Computed values

| crystal | space group | system | functional | remark | result | experiment |
|---|---|---|---|---|---|---|
| orthorhombic ZrPbSi₂O₈ | No. 47 | at 10 GPa | SCAN | - | computed minimum direct band gap 1.018 eV | - |
| tetragonal Ba₂ZrTiO₆ | No. 123 | uniaxial strain ∥ [110]: +2% | LDA | - | mean strain normal to the load axis -0.481 % | - |
| rhombohedral GaAl₃O₆ | No. 155 | R32 ordering, 50% unlike pairs | MACE-MPA-0+D3(BJ) (machine-learned potential) | - | formation energy -2.96 eV atom⁻¹ | - |
| orthorhombic HfMoO₅ | No. 31 | at 2 GPa | PBEsol | - | unit-cell edge length a 3.811 Å; lattice constant b 3.905 Å; lattice parameter c 13.07 Å; ρ_calc 6.051 g cm⁻³; mean nearest-neighbor separation 1.874 Å; minimum first-shell distance around O 1.728 Å | - |
| orthorhombic InB₂N₂P | No. 38 | - | rVV10 | - | computed minimum direct band gap 0.538 eV | - |
| trigonal MgB₂C₂ | No. 164 | - | revPBE | - | computed bandgap 1.98 eV | - |
| HS | P41212 | - | rev-vdW-DF2 | - | average electron effective mass 1.54 m₀ | - |
| InBNP | Cm | - | PBE+D3(BJ) | - | formation energy 0.28 eV atom⁻¹ | - |
| ZrOS | I-4m2 | - | PBEsol | - | softest optical mode frequency at q = 0 (negative if unstable) -347.2 cm^-1 | - |
| rock-salt HoP | - | - | LDA | not the ground state; doubtful: the cells may be in different spin or electronic states, so their differences needn't come from the stated change | D(E) averaged from about 0.2 eV below to about 0.2 eV above E_F 2.950 states/eV per atom; Fermi velocity averaged over the Fermi surface 0.805 10⁵ m/s; spin polarization P close to the Fermi level -95.85 %; max. atomic spin moment m_s 3.926 Bohr magnetons | ordered moment = 8.8 μB (NaCl type, for Ho, low temperature, neutron diffraction) |
| monoclinic EuNd₂Pd₅Sn₅ | No. 12 | - | PBE+U | - | unit-cell edge length a 17.68 Å; lattice constant b 4.630 Å; lattice parameter c 14.49 Å; angle β between the conventional lattice vectors a and c 99.80 ° | - |
| TaVS5 | Pm | at 6 GPa | PBEsol | - | D(E) averaged from about 0.2 eV below to about 0.2 eV above E_F 0.416 states/eV per atom; max. atomic spin moment m_s 0.000 Bohr magnetons | - |